formula  space group  functional  result
Zn2InSb2  I4/mmm, No. 139  r2SCAN+rVV10  ωp 5.39 eV; √⟨v_F²⟩ 9.40 ×10⁵ m/s; ρ0 × λ 16.4 ×10⁻¹⁶ Ω m²; smallest principal plasma frequency 3.87 eV; ħω_p (max) 6.01 eV; resistivity × MFP along the best axis 13.4 ×10⁻¹⁶ Ω m²
ordered Ba0.5Sr1.5Au  C2/m, No. 12  DFT (r2SCAN)  bulk modulus B0 20 GPa
tin ditelluride  P-3m1, No. 164  r2SCAN+rVV10  shear modulus μ 11.1 GPa; modulus of elasticity 29.0 GPa; Poisson's ratio 0.31; ρ 6.42 g cm⁻³; bulk modulus 16.8 GPa; A^U 4.3
AuPaBr6  P-1, No. 2  r2SCAN+rVV10  energy separation ΔE to the next valence band 0.20 eV